Simulation summary

formula & space group & theory & result & experimental value \\
\hline
Hf$_2$LuO$_8$Ta & P1 & r²SCAN & density 10.41 g cm⁻³; crystal binding energy relative to isolated atoms 7.60 eV per atom & - \\
Ir$_2$LiSc & Fm$\bar{3}$m & PBE & density 12.20 g cm⁻³; crystal binding energy relative to isolated atoms 5.56 eV per atom; density of states at the Fermi energy 0.50 per eV per atom & - \\
Br$_3$CsTl & Fm$\bar{3}$m & r²SCAN & mean atomic volume 40.0 Å³ per atom & - \\
AsCeNi & P$\bar{6}$m2 & r²SCAN & E$_{form}$ -1.13 eV per atom & - \\
B-type Dy$_2$O$_3$ & - & PBEsol & energy to promote an f electron to empty band states (Hubbard-I limit) 5.3 eV & - \\
CuFeO(PO4) & C2/c & r²SCAN & signed distance to the hull of all other phases (positive above) 34 meV per atom & - \\
B$_4$BeCo$_3$ & Pm & PBE & magnetic moment per atom 0.00 Bohr magnetons per atom & - \\
spinel Fe$_2$NiO$_4$ & Fd$\bar{3}$m & r²SCAN+U & computed smallest direct gap 1.81 eV & - \\
HgKP & P6$_3$/mmc & PBE & density 5.18 g cm⁻³; signed distance to the hull of all other phases (positive above) 59 meV per atom; crystal binding energy relative to isolated atoms 1.82 eV per atom; density of states at the Fermi energy 0.03 per eV per atom & - \\
orthorhombic Cl$_2$Pb & - & r²SCAN+rVV10 & density 5.97 g cm⁻³; signed distance to the hull of all other phases (positive above) -754 meV per atom; crystal binding energy relative to isolated atoms 3.37 eV per atom & density = 5.85 g/cm³ (293 K), cohesive energy = 2.7 eV per atom \\
RbNaPtC2 & P-3m1 & r²SCAN+rVV10 & mean atomic volume 22.6 Å³ per atom & - \\
F$_7$Mn$_2$Na & C2/c & PBE & density 2.93 g cm⁻³; signed distance to the hull of all other phases (positive above) 25 meV per atom; crystal binding energy relative to isolated atoms 4.22 eV per atom; density of states at the Fermi energy 0.02 per eV per atom & - \\